Crystal & Space group & System & Method & d_max from Ta to its first coordination shell [Å] & Mean transverse strain ε_trans [%] \\
\hline
TaVSi6C8 & Pm & +1.5% uniaxial strain along [100] & r2SCAN meta-GGA & 2.100 & -0.254 \\